| formula | symmetry | system | method | remark | surface energy [J m-2] |
|---|---|---|---|---|---|
| zirconium nitride (Zr3N2) | Immm, #71 | (100) slab, 9.8 Å film | HSE06 | doubtful: it includes the strain energy of another functional's geometry | 2.7 |
| titanium rhodium boride (Ti2Rh6B) | Fm-3m, #225 | (111) slab, 18.0 Å film | PBEsol | - | 2.6 |
| TiPt2Cu intermetallic | P4/mmm, #123 | (110) slab, 9.1 Å film | MACE-MPA-0 (machine-learned potential) | - | 1.4 |
| Co2Fe intermetallic | I4/mcm, #140 | (101) slab, 3.4 Å film | PBEsol | - | 2.2 |